Simulation summary

Mo-terminated A15 Mo3Al(110) with a flat, clean surface, cut with its top layer 0.87 Å above the next (Mo) layer, termination variant 1, primitive surface cell by DFT (r2SCAN) => Δd_12/d_12 -15.9 %
Os2Al3-type Os2Al3(110) with a flat, clean surface, primitive surface cell by DFT (r2SCAN) => Δd_12/d_12 0.5 %